DFT results

According to rev-vdW-DF2//r2SCAN+rVV10, the reaction Ru(chd)(CO)3 → C9H7O3Ru* + H* (by C-H scission, on the surface's metal atoms; Ru(chd)(CO)3 = tricarbonyl(1,3-cyclohexadiene)ruthenium) at a full inhibitor layer of butanal (bound by butanal → C4H7O* + ½ H2; 5.6 per nm²), less one molecule per cell, on TiN (100), bare (in-plane cell area 1.78 nm²) (remark: not checked against measurements; its electronic state is in doubt) has a transition-state level, with the zero of energy at the separated reactants of 1.92 eV, a ΔE‡ (from the adsorbed state) of 2.38 eV and an inhibitor-induced shift in transition-state energy (inhibited minus uninhibited surface, each at its best site) of 1.78 eV.